{"compound": "Ca2SiO4 (dicalcium silicate)", "space_group": "C2/c, #15", "method": "rigid-ion Morse (force field)", "energy difference ΔE with respect to the Pnma phase [meV atom⁻¹]": 21.24}